Simulation summary

rev-vdW-DF2 on r²SCAN+rVV10 geometries gives a lone Pt atom on a free-standing graphene membrane with a divacancy, 4 of its perimeter carbon atoms being replaced by O (remark: not checked against measurements) a penetration barrier through the sheet from the landing site of 2.42 eV. r²SCAN+rVV10 predicts that one K atom on a free-standing InSe monolayer missing one Se atom from its upper face (remark: not checked against measurements) has an Eb(top→bottom) through the sheet, referenced to the landing site of 3.13 eV and an energy barrier for penetration through the sheet from below, measured from the landing site of 3.35 eV. RPBE on r²SCAN+rVV10 geometries predicts that Cr adatom on a free-standing 1H-MoSe₂ monolayer with two neighbouring V_Se2 column vacancies, top and bottom Se missing in each (remark: not checked against measurements; assumes that the spin changes freely; leaving the opening costs more) has a penetration barrier through the sheet from the landing site of 0.21 eV and an energy barrier for passing through the monolayer from its lowest-energy site of 0.32 eV. r²SCAN+rVV10 on rev-vdW-DF2 geometries gives lone strontium adatom on suspended monolayer 1H-TaS₂ with a tantalum monovacancy (remark: not checked against measurements; a trap on the path costs more to leave; the highest hop lies on one face, not in the crossing; noisy, as this method makes the sheet falsely magnetic) a penetration barrier through the sheet from the landing site of 0.94 eV.